According to r²SCAN, an O atom (bonded to 3 In and 1 Ga; to 2 In and 1 Ga without the defect; 2.78 Å from the defect) at interstitial H (charge -1; as H on metal; nearest metals Ga at 1.6 Å, In at 2.6 Å, Zn at 2.7 Å, In at 3.4 Å and Ga at 3.6 Å) in amorphous InGaZnO$_{4}$ with a low mass density of 4.75 g cm⁻³ (remark: not checked against measurements; a learned potential made the glass; usually not the lowest form at this charge; without the cell's charged background, about 0.2 eV higher per unit of positive charge; with the core hole its sign may differ) has an initial-state O 1s core-level binding energy shift relative to the O average in the defect-free film of -0.47 eV and an initial-state O 1s core-level shift (CLS) from the same atom's binding energy in the pristine structure of -0.19 eV. At the r²SCAN level, an O atom (bonded to 3 Ga; 2.82 Å from the defect) at interstitial H (charge -1; as a hydroxyl; nearest metals Ga at 2.4 Å, Ga at 2.4 Å, Ga at 2.6 Å, In at 2.9 Å and In at 3.1 Å) in amorphous In-Ga-O with In:Ga = 1:1 (remark: not checked against measurements; a learned potential made the glass; it may ionize in a larger cell; metals trap two of the electrons, and in HSE06 such forms are almost never as stable as charge +1; includes a lasting rearrangement of the glass; without the cell's charged background, about 0.2 eV higher per unit of positive charge; with the core hole its sign may differ) shows an initial-state O 1s core-level binding energy shift relative to the O average in the defect-free film of -0.06 eV and an initial-state O 1s core-level shift (CLS) from the same atom's binding energy in the pristine structure of -0.42 eV.